Simulation summary

| Compound | Case | Method | Remark | Result |
|---|---|---|---|---|
| gaseous Hf(NiPr2)(OMe)3 | - | PBE0-D3(BJ) | - | Hf-N distance (centre to ligand) 2.052 Å; shortest Hf-O distance (centre to ligand) 1.912 Å; longest Hf-O distance (centre to ligand) 1.923 Å; intrinsic atomic orbital charge on the central Hf 1.51 e; Bader charge on the central Hf 2.63 e |
| gaseous Hf(NH3)⁺ | doublet, cation of: amminehafnium | ωB97X-D3(BJ) | - | Hf-N distance 2.261 Å |
| product complex of the gas-phase reaction Hf(N(CH3)2)4 + SiH3NHSiH3 → Hf(N(SiH3)2)(N(CH3)2)3 + HN(CH3)2 | singlet; second reactant: a molecular model of an imide bridge; surface modeled: silicon nitride | ωB97X-D3(BJ) | - | Hf-N distance (bond that the reaction breaks) 2.48 Å; Hf-N Mayer bond order (bond that the reaction breaks) 0.32; H-N distance (bond that the reaction breaks) 3.06 Å; H-N Mayer bond order (bond that the reaction breaks) 0.00; Hf-N distance (bond that the reaction forms) 2.12 Å; Hf-N Mayer bond order (bond that the reaction forms) 0.82 |
| gas-phase reaction Hf(CH3O)3Cp + SiH3NHSiH3 → Hf(N(SiH3)2)(CH3O)3 + CpH | second reactant: a molecular model of an imide bridge; surface modeled: silicon nitride | ωB97X-D3(BJ) | - | Hf-N distance (new bond in the first product) 2.07 Å; Hf-N Mayer bond order (new bond in the first product) 0.84; Hirshfeld charge on the Hf in the first product 0.85 e; H-C distance (new bond in the second product) 1.11 Å; H-C Mayer bond order (new bond in the second product) 0.92 |
| gaseous Hf(NMe2)3(OMe) | name: tris(dimethylamido)(methoxo)hafnium | ωB97X-D3(BJ) | - | Hf-N distance (center to ligand) 2.042 Å; Hf-O distance 1.950 Å; smallest N-Hf-N angle 107 degrees; largest N-Hf-N angle 108 degrees; N-Hf-O angle 111 degrees |
| gaseous Hf(N(CH3)2)4 | - | PBE0-D3(BJ) | - | Hf-N distance (centre to ligand) 2.036 Å; intrinsic atomic orbital charge on the central Hf 1.38 e; Bader charge on the central Hf 2.45 e |
| gaseous Hf(NHMe)(OMe)3⁺ | doublet, cation of: trimethoxo(methylamido)hafnium | ωB97X-D3(BJ) | - | Hf-N distance 2.267 Å; Hf-O distance (center to ligand) 1.897 Å; smallest N-Hf-O angle 102 degrees; largest N-Hf-O angle 104 degrees; smallest O-Hf-O angle 114 degrees; largest O-Hf-O angle 116 degrees |
| the transition state of the gas-phase reaction Hf(N(CH3)2)3Cp + cyclo[CH2SiH2CH2SiH2] → Hf(CH2SiH2CH2SiH2N(CH3)2)(N(CH3)2)2Cp | singlet path; second reactant: a molecular model of a carbosilane ring of two Si; surface modeled: a low-k organosilicate | ωB97X-D3(BJ) | another of the model's groups binds in the highest saddle, which may lie too low | Hf-N distance (breaking bond) 2.33 Å; Hf-N Mayer bond order (breaking bond) 0.42; Si-C distance (breaking bond) 2.13 Å; Si-C Mayer bond order (breaking bond) 0.65; Hf-C distance (forming bond) 2.56 Å; Hf-C Mayer bond order (forming bond) 0.46 |
| product complex of the gas-phase reaction Hf(N(CH3)2)3Cp + Si(NH2)4 → Hf(NHSi(NH2)3)(N(CH3)2)2Cp + HN(CH3)2 | singlet; second reactant: a molecular model of an amino group; surface modeled: silicon nitride | ωB97X-D3(BJ) | - | Hf-N distance (bond that the reaction breaks) 2.51 Å; Hf-N Mayer bond order (bond that the reaction breaks) 0.32; H-N distance (bond that the reaction breaks) 2.70 Å; H-N Mayer bond order (bond that the reaction breaks) 0.00; Hf-N distance (bond that the reaction forms) 2.12 Å; Hf-N Mayer bond order (bond that the reaction forms) 0.98 |
| first transition state in the aqueous cleavage of the Hf-N bond of Hf(NH2)3-NHHf(NH2)3 (a cluster model of a nitrogen-rich nitride of Hf) by H3PO4 | 3 further explicit waters, etchant at 1 mol/L, a path on which the metal first binds the new group; at this point: Hf-O forms | B3LYP-D4/C-PCM | - | Hf-N distance (bond to the leaving group) 2.098 Å; magnitude of the imaginary frequency 58 cm-1; Hf-O distance (forming bond) 3.478 Å; angle between the forming bond and the bond to the leaving group 83 degrees |
| gaseous Hf(NMe2)3(OH) | name: tris(dimethylamido)(hydroxo)hafnium | ωB97X-D3(BJ) | - | Hf-N distance (center to ligand) 2.040 Å; Hf-O distance 1.957 Å; N-Hf-N angle 107 degrees; N-Hf-O angle 112 degrees |
| gaseous Hf(NHMe)(OMe)3 | name: trimethoxo(methylamido)hafnium | ωB97X-D3(BJ) | - | Hf-N distance 2.047 Å; Hf-O distance (center to ligand) 1.931 Å; smallest N-Hf-O angle 106 degrees; largest N-Hf-O angle 109 degrees; smallest O-Hf-O angle 108 degrees; largest O-Hf-O angle 113 degrees |
| the reactant complex of the gas-phase reaction Hf(N(CH3)2)4 + Si(NH2)4 → Hf(NHSi(NH2)3)(N(CH3)2)3 + HN(CH3)2 | singlet; second reactant: a molecular model of an amino group; surface modeled: silicon nitride | ωB97X-D3(BJ) | - | Hf-N distance (bond that the reaction breaks) 2.33 Å; Hf-N Mayer bond order (bond that the reaction breaks) 0.46; H-N distance (bond that the reaction breaks) 1.01 Å; H-N Mayer bond order (bond that the reaction breaks) 0.92; Hf-N distance (bond that the reaction forms) 2.42 Å; Hf-N Mayer bond order (bond that the reaction forms) 0.39 |
| gas-phase reaction Hf(N(CH3)2)3Cp + SiH3OH → Hf(N(CH3)2)2(OSiH3)Cp + HN(CH3)2 | second reactant: a molecular model of a lone silanol, in its smallest model; surface modeled: silica | ωB97X-D3(BJ) | - | Hf-N distance (reacting bond in the first reactant) 2.05 Å; Hf-N Mayer bond order (reacting bond in the first reactant) 1.04; Hirshfeld charge on the Hf in the first reactant 0.63 e; H-O distance (reacting bond in the second reactant) 0.96 Å; H-O Mayer bond order (reacting bond in the second reactant) 0.94 |
| first transition state in the aqueous cleavage of the Hf-N bond of Hf(OH)3-NHHf(OH)3 (a cluster model of the oxidised surface of a nitride of Hf) by F⁻ | 3 further explicit waters, etchant at 1 mol/L, a path on which the metal first binds the new group; at this point: Hf-F forms and H transfer | B3LYP-D4/C-PCM | - | Hf-N distance (bond to the leaving group) 2.290 Å; magnitude of the imaginary frequency 117 cm-1; Hf-F distance (forming bond) 3.294 Å; angle between the forming bond and the bond to the leaving group 92 degrees |
| reactant complex of the gas-phase reaction Hf(N(CH3)2)4 + cyclo[NHSiH2NHSiH2] → Hf(cyclo[NSiH2NHSiH2])(N(CH3)2)3 + HN(CH3)2 | singlet; second reactant: a molecular model of a silazane ring of two Si; surface modeled: silicon nitride | ωB97X-D3(BJ) | - | Hf-N distance (bond that the reaction breaks) 2.30 Å; Hf-N Mayer bond order (bond that the reaction breaks) 0.45; H-N distance (bond that the reaction breaks) 1.01 Å; H-N Mayer bond order (bond that the reaction breaks) 0.90; Hf-N distance (bond that the reaction forms) 2.42 Å; Hf-N Mayer bond order (bond that the reaction forms) 0.35 |
| first transition state in the aqueous cleavage of the Hf-N bond of Hf(NH2)3-NHHf(NH2)3 (a cluster model of a nitrogen-rich nitride of Hf) by F⁻ | 3 further explicit waters, etchant at 1 mol/L, a path on which the metal first binds the new group; at this point: Hf-F forms | B3LYP-D4/C-PCM | - | Hf-N distance (bond to the leaving group) 2.315 Å; magnitude of the imaginary frequency 96 cm-1; Hf-F distance (forming bond) 3.023 Å; angle between the forming bond and the bond to the leaving group 135 degrees |
| reactant complex of the gas-phase reaction Hf(N(CH3)2)3Cp + Si(NH2)4 → Hf(NHSi(NH2)3)(N(CH3)2)2Cp + HN(CH3)2 | singlet; second reactant: a molecular model of an amino group; surface modeled: silicon nitride | ωB97X-D3(BJ) | - | Hf-N distance (bond that the reaction breaks) 2.40 Å; Hf-N Mayer bond order (bond that the reaction breaks) 0.43; H-N distance (bond that the reaction breaks) 1.01 Å; H-N Mayer bond order (bond that the reaction breaks) 0.91; Hf-N distance (bond that the reaction forms) 2.40 Å; Hf-N Mayer bond order (bond that the reaction forms) 0.44 |
| aqueous Hf(OH)3-NH2 | before any attack on the bond shown by the dash, its lowest tautomer has a proton moved | B3LYP-D4/C-PCM | - | Hf-N distance (bond to the leaving group) 2.302 Å |
| gaseous Hf(NMe2)(OH) | name: (dimethylamido)(hydroxo)hafnium | ωB97X-D3(BJ) | - | Hf-N distance 2.004 Å; Hf-O distance 1.913 Å; N-Hf-O angle 133 degrees |
| gaseous Hf(NEt2)3⁻ | singlet, anion of: tris(diethylamido)hafnium | ωB97X-D3(BJ) | more diffuse functions might bind the anion more | Hf-N distance (center to ligand) 2.069 Å; smallest N-Hf-N angle 106 degrees; largest N-Hf-N angle 115 degrees |
| product complex of the gas-phase reaction Hf(N(CH3)2)3Cp + SiH(NH2)3 → HfH(N(CH3)2)2Cp + Si(NH2)3(N(CH3)2) | singlet; second reactant: a molecular model of a hydride on nitride; surface modeled: silicon nitride | ωB97X-D3(BJ) | - | Hf-N distance (bond that the reaction breaks) 2.44 Å; Hf-N Mayer bond order (bond that the reaction breaks) 0.33; Si-H distance (bond that the reaction breaks) 1.77 Å; Si-H Mayer bond order (bond that the reaction breaks) 0.44; Hf-H distance (bond that the reaction forms) 2.01 Å; Hf-H Mayer bond order (bond that the reaction forms) 0.50 |
| gas-phase reaction Hf(N(CH3)2)4 + cyclo[NHSiH2NHSiH2] → Hf(cyclo[NSiH2NHSiH2])(N(CH3)2)3 + HN(CH3)2 | second reactant: a molecular model of a silazane ring of two Si; surface modeled: silicon nitride | ωB97X-D3(BJ) | - | Hf-N distance (reacting bond in the first reactant) 2.05 Å; Hf-N Mayer bond order (reacting bond in the first reactant) 1.04; Hirshfeld charge on the Hf in the first reactant 0.70 e |
| the third transition state in the aqueous cleavage of the Hf-N bond of Hf(NH2)3-NHHf(NH2)3 (a cluster model of a nitrogen-rich nitride of Hf) by H2O2 (keeping its O-O bond) | 3 further explicit waters, etchant at 1 mol/L, a path on which the metal first binds the new group; at this point: Hf-N breaks | B3LYP-D4/C-PCM | - | Hf-N distance (bond to the leaving group) 3.248 Å; magnitude of the imaginary frequency 69 cm-1 |